DFT results

r2SCAN+rVV10 gives tetragonal SrTiO₃(001) (SrO termination), clean at the outset, after O→Cl exchange of 7.4 O per nm² with 2 Cl per O removed (1.21 nm² cell) (remark: a rebuilt layer, which a real surface needn't reach) a n_bb,broken per simulation cell of 23. PBEsol ΔSCF on r2SCAN+rVV10 geometries gives a Mg atom (bonded to 5 C, and to 2 Ni and Al of the surface) of adsorbed MgCp2 (with a ligand detached from its metal) on bare NiAl(110) (coverage 1.08 per nm²) (remark: not checked against measurements; partly dissociated, with a bond stretched by over 18%) a core-level Mg 2p3/2 binding-energy shift (relative to Mg bonded to 10 C in gaseous MgCp2, after adding the adsorbate-free surface's work function) of -1.43 eV.